At the hybrid DFT (HSE06) level, one N atom replacing one O atom in a-InGaZnO4 at a reduced density of 4.75 g/cm³ (on a fourfold-coordinated O site with Zn (1.95, 2.00, 2.05 Å) and In (2.06 Å) neighbors in the pristine host) (remark: a learned potential made the glass; not checked against measurements, and a related check on crystals missed; a single hole may be bound too weakly; one site in one model) shows an Ec − ε(+1/0) of 0.68 eV, an Ec − ε(0/-1) of 0.83 eV, an ε(+1/0) − Ev of 1.93 eV and an ε(0/-1) − Ev of 1.77 eV.
At the r²SCAN+rVV10 level, free-standing hexagonal BN monolayer with one N atom replaced by Y (remark: the electrons may not be bound; the same atoms are lower as another defect; the conduction band edge is a weakly bound state; such values missed their lab check) shows an Ec − ε(0/-1) of 1.13 eV.
At the hybrid DFT (HSE06) level, an O vacancy in amorphous In-Ga-Zn oxide (In:Ga:Zn = 2:1:2) (161-atom sample no. 6) (remark: a learned potential made the glass; not checked against measurements; the RPA puts such levels lower in energy) shows an Ec − E(+2/0), lowest-energy site for each charge state of -0.40 eV.
At the HSE06 (relaxed in HSE06) level, self-trapped holes (a peroxide at charge +2) in amorphous In-Zn oxide (In:Zn = 1:5) (on atoms within a few Å of an O site at the top of the valence band, originally bonded to Zn at 1.93 Å, Zn at 1.94 Å, Zn at 1.97 Å, Zn at 2.49 Å) (remark: a learned potential made the glass; not checked against measurements, and a related check on crystals missed; one site in one model) shows an Ec − ε(+2/0) of 1.26 eV, an Ec − ε(+2/+1) of 1.05 eV, an Ec − ε(+1/0) of 1.47 eV, an ε(+2/0) − Ev of 0.75 eV, an ε(+2/+1) − Ev of 0.97 eV and an ε(+1/0) − Ev of 0.54 eV.
At the hybrid DFT (HSE06) level, interstitial hydrogen in amorphous indium zinc oxide (In:Zn = 1:2) (S2 (156-atom structural model)) (remark: a learned potential made the glass; not checked against measurements; the RPA puts such levels lower in energy; corrected for the glass's own relaxation) shows a depth of the (+1/-1) level below the conduction band edge with each charge state at its most stable site and only the hydride counted at -1 of -1.21 eV and an Ec − E(+1/-1), lowest-energy site for each charge state of -0.82 eV.
According to HSE06 (relaxed in HSE06), H_i in a-In-Ga-Zn-O (In:Ga:Zn = 4:2:3) (averaged over sites) (remark: a learned potential made the glass; not checked against measurements; the RPA puts such levels lower in energy; some of its traps are shallow in r2SCAN, and may ionise in a larger cell) has an Ec − ε(+1/-1) of -0.74 eV and a thermodynamic transition level ε(+1/-1) measured downwards from the CBM, after any downhill hop in each charge state of -0.76 eV.
According to DD-PBE0, the chlorine-on-oxygen substitutional defect in amorphous indium-gallium-zinc oxide (In:Ga:Zn molar ratio of 3:2:1) (averaged over sites) (remark: a learned potential made the glass; not checked against measurements; some of its traps are shallow in r2SCAN, and may ionise in a larger cell) has an Ec − ε(+1/-1) of -0.58 eV.
According to hybrid DFT (HSE06), an interstitial O2 molecule in amorphous Ga-Zn oxide (Ga:Zn = 1:1) (at a site beside a void where it rests at charge 0 as a triplet O2 molecule, with O bonded to no metal, and O bonded to Zn at 2.39 Å) (remark: a learned potential made the glass; not checked against measurements, and a related check on crystals missed; one site in one model) has an Ec − ε(0/-2) of 0.85 eV, an Ec − ε(0/-1) of 1.19 eV and an Ec − ε(-1/-2) of 0.51 eV.